Simulation summary

Sr2TiRuO6 (space group #225), potassium dopant on a strontium site, 1 out of 8 by r²SCAN -> lattice parameter along the a axis 7.824 Å, mean distance between the dopant and its 12 nearest neighbours 2.814 Å, volumetric strain based on volume per atom -0.265 %
Ru3Ni2Cu (space group #5) by HSEsol -> calculated bandgap energy 0.00 eV